DFT results

r2SCAN+rVV10 gives CdBi2 (space group Pnnm) a calculated band gap Eg of 0.0 eV.